Crystal	Symmetry	Functional	Result
Ba₄Sr₂La₂Co₄O₁₅	Cc	r2SCAN+U	spontaneous magnetization 0.23 T
K₂NiSnO₄	C2	r2SCAN+U	spontaneous magnetization 0.18 T
Rb₂LaOsO₆	Fm3̄m	r²SCAN	spontaneous magnetization 0.069 T; spin polarization P at the Fermi energy 75 %
CsPu₂Br₆	P3̄1m	r2SCAN+U	spontaneous magnetization 0.32 T
U₂Am₃O₁₀	C2/m	r2SCAN+U	spontaneous magnetization 1.11 T; spin polarization P at the Fermi energy 100 %
LiSr₂OsO₆	Fm3̄m	r²SCAN	spontaneous magnetization 0.097 T; spin polarization P at the Fermi energy 94 %
Ba₅Y	P4/mmm	r²SCAN	spontaneous magnetization 0.029 T; spin polarization P at the Fermi energy -37 %
VNiRh₂	R3̄m	r²SCAN	spontaneous magnetization 0.11 T; spin polarization P at the Fermi energy -11 %
Sc₃Al	P6₃/mmc	r²SCAN	spontaneous magnetization 0.21 T; spin polarization P at the Fermi energy 45 %
Ra₄AcMn₃O₁₂	R3̄m	r2SCAN+U	spontaneous magnetization 0.30 T; spin polarization P at the Fermi energy 91 %
Ta₂V₁₁	R3̄m	r²SCAN	spontaneous magnetization 0.016 T; spin polarization P at the Fermi energy 7 %
BaSr8	I4/mmm	r²SCAN	spontaneous magnetization 0.036 T; spin polarization P at the Fermi energy 2 %
Co₂Pt₂O₇	Fd3̄m	r2SCAN+U	spontaneous magnetization 0.41 T; spin polarization P at the Fermi energy 100 %
NaEuP₄O₁₂	P2₁/c	r²SCAN	spontaneous magnetization 0.30 T
CaCu₃Mn₂Ru₂O₁₂	C2/m	r2SCAN+U	spontaneous magnetization 0.29 T; spin polarization P at the Fermi energy 100 %
Ti₂Te₃	P3̄1c	r2SCAN+rVV10	spontaneous magnetization 0.080 T; spin polarization P at the Fermi energy 4 %